Cd2 Hg3 Sn1 Te6 [Cm] / PBEsol / electronic density of states near the Fermi level (within about 0.4 eV): 0.371 states/eV per atom
C2 N5 Ti6 Zr1 [Cm], uniaxial [010] strain of -3% / MS2 / electronic density of states near the Fermi level (within about 0.4 eV): 0.320 states/eV per atom
Al7 Cd1 Ir2 Sr2 [P2/m] / LDA / electronic density of states near the Fermi level (within about 0.4 eV): 0.375 states/eV per atom
Ag1 Cr6 Se8 [R-3], lattice fixed to that of Mo₆AgSe₈ / HSE03+SOC / electronic density of states near the Fermi level (within about 0.4 eV): 0.320 states/eV per atom
Ga1 In5 Te8 [I-4], uniaxially strained by +3% along [001], zero transverse strain / PBEsol / electronic density of states near the Fermi level (within about 0.4 eV): 0.305 states/eV per atom / E_strain: 3.207 meV per atom / uniaxial stress (tension positive): 1.075 GPa
Mg4Ag2Au4InPb [P2/m] / LDA / electronic density of states near the Fermi level (within about 0.4 eV): 0.285 states/eV per atom
Cu8 Pb1 Pt6 Sn1 [P-1] / r²SCAN+rVV10 / electronic density of states near the Fermi level (within about 0.4 eV): 0.326 states/eV per atom
O2 S1 Sc6 Zr3 [C2/m], +6.75% [001]/[010] shear strain / AM05 / electronic density of states near the Fermi level (within about 0.4 eV): 0.963 states/eV per atom
Bi1 Pb1 Pd6 [Cmmm], Cmmm ordering / vdW-DF2 / electronic density of states near the Fermi level (within about 0.4 eV): 0.450 states/eV per atom
Sc3WHf3N8 [R-3m] / HSE06 / electronic density of states near the Fermi level (within about 0.4 eV): 0.227 states/eV per atom
Al4 Co4 Mo1 Nb1 Ti2 [Cm] / vdW-DF2 / electronic density of states near the Fermi level (within about 0.4 eV): 0.791 states/eV per atom
Hf1 Mo2 N4 Nb1 [P3m1] / AM05 / electronic density of states near the Fermi level (within about 0.4 eV): 0.481 states/eV per atom